At the LAK on r²SCAN geometries level, heavily titanium-doped 4H-SiC (P6_3mc) with 1.56% carbon-site substitution (7.6×10²⁰ cm⁻³) (neutral dopant in a periodic supercell, quasi-cubic site with 4 Si neighbors, undoped r2SCAN lattice parameters, Cs site symmetry, without SOC) (remark: not checked against measurements; other states lie between the host-like edges) shows a calculated gap between occupied and unoccupied bands of the doped supercell at the sampled k-points of 1.005 eV.

At the r²SCAN on r²SCAN+rVV10 geometries level, γ-InSe (R3m) with N on 6.25% of the Se sites (1.1×10²¹ cm⁻³) (bulk layered crystal, periodic array of neutral dopants, site beside 3 In (in its layer's upper half, along z), at the undoped r2SCAN+rVV10 lattice, site symmetry 3m, no spin-orbit coupling) (remark: not checked against measurements; another form is close in energy, and other methods may prefer it; a negative gap means that bands overlap; its carriers are neither clearly free nor bound) shows a calculated gap between occupied and unoccupied bands of the doped supercell at the sampled k-points of -0.003 eV.

According to HSE06 on r²SCAN+rVV10 geometries, 2H-MoTe2 (P63/mmc) with Re on 12.5% of the Mo sites (1.6×10²¹ cm⁻³) (bulk layered crystal, periodic array of neutral dopants, at the undoped r2SCAN+rVV10 lattice, site symmetry mm2, no spin-orbit coupling) (remark: not checked against measurements; another form is close in energy, and other methods may prefer it) has a calculated gap between occupied and unoccupied bands of the doped supercell at the sampled k-points of 0.568 eV.

At the TASK on r²SCAN geometries level, bulk AlAs (F-43m) in which O substitutes for 6.25% of the As (N_O = 1.4×10²¹ cm⁻³) (neutral dopants in a periodic supercell, lattice constants fixed at the undoped r2SCAN values, 3m site symmetry, without SOC) (remark: not checked against measurements; other states lie between the host-like edges) shows a calculated gap between occupied and unoccupied bands of the doped supercell at the sampled k-points of 0.812 eV.